Calculated properties

DFT (r2SCAN) run on Hf3Nb2Ga3 (space group P63/mcm), (10-12) face finished: work function = 4.2 eV
DFT (r2SCAN) run on CaThMn4Ge4 (space group Cmmm), (311) face finished: work function = 3.9 eV
DFT (r2SCAN) run on MgZr4N5 (space group C2/m), (31-2) face finished: work function = 2.1 eV
DFT (r2SCAN) run on Nb7Rh6 (space group R-3m), (01-12) surface finished: work function = 4.6 eV
DFT (r2SCAN) run on KPt3Ga2 (space group P6/mmm), (11-21) surface finished: work function = 3.9 eV
DFT (r2SCAN) run on Pd5SnSe2 (space group I4/mmm), (001) face finished: work function = 5.0 eV
DFT (r2SCAN) run on YAg8 (space group I4/mmm), (100) face finished: work function = 4.2 eV
DFT (PBEsol) run on tau4-FeAl3Si2 (space group Pbcn), (100) face, NM calculation finished: work function = 4.6 eV
r2SCAN+rVV10 run on MnRh3 (space group Pm-3m), (111) surface finished: work function = 4.9 eV
DFT (r2SCAN) run on Ag3HfTe4 (space group P-43m), (110) face finished: work function = 5.2 eV
DFT (r2SCAN) run on TaVC (space group P21/m), (001) face finished: work function = 4.8 eV
DFT (r2SCAN) run on NdAuGa3 (space group I4mm), (110) face finished: work function = 3.8 eV
DFT (r2SCAN) run on YPd2Ge (space group Pnma), (201) face finished: work function = 3.9 eV
DFT (r2SCAN) run on Ti8NiZn3 (space group P4/mmm), (110) face, NM calculation finished: work function = 4.2 eV
DFT (r2SCAN) run on Ti3TaN2 (space group Cmcm), (011) face finished: work function = 4.3 eV
DFT (r2SCAN) run on ThIr3 (space group Pm-3m), (221) face finished: work function = 3.9 eV
DFT (r2SCAN) run on LuFe4B (space group P6/mmm), (10-11) surface finished: work function = 3.7 eV
DFT (r2SCAN) run on TaRhSi (space group Pnma), (001) surface finished: work function = 4.3 eV
DFT (r2SCAN) run on Ta6Mo5Fe (space group Immm), (101) face finished: work function = 4.1 eV
DFT (r2SCAN) run on Ca3Pt2Ga2 (space group Pbcm), (110) face finished: work function = 3.1 eV
DFT (r2SCAN) run on LiPdSb (space group P63/mmc), (10-12) face finished: work function = 4.3 eV
DFT (r2SCAN) run on Nb2ReB2 (space group P4/mbm), (301) surface finished: work function = 4.3 eV
DFT (r2SCAN) run on Ge5Te6 (space group R-3m), (0001) face finished: work function = 4.9 eV
DFT (r2SCAN) run on α-Zr (space group P63/mmc), (10-10) surface finished: work function = 3.8 eV; vs observed: Zr (P63/mmc): work function = 3.93 eV (photoelectric)
DFT (r2SCAN) run on Ag2Zn2Al (space group C2/c), (20-1) surface finished: work function = 4.6 eV
DFT (PBEsol) run on C49 ZrSi2, (151) face finished: work function = 4.1 eV; vs observed: ZrSi2 (Cmcm): work function = 3.8 eV (298 K)
DFT (r2SCAN) run on YCoSi2 (space group Cmcm), (101) face, NM calculation finished: work function = 4.3 eV
DFT (r2SCAN) run on Zr2PtSi2 (space group Immm), (112) surface finished: work function = 4.3 eV
DFT (r2SCAN) run on Li3Cu8 (space group P-1), (1-11) face finished: work function = 3.2 eV
DFT (PBEsol) run on LaPt2Al2 (space group P4/nmm), (112) face finished: work function = 3.8 eV
DFT (r2SCAN) run on Lu2Au2Sn (space group P4/mbm), (310) face finished: work function = 4.0 eV
DFT (r2SCAN) run on Ta3B4 (space group Immm), (141) surface finished: work function = 4.0 eV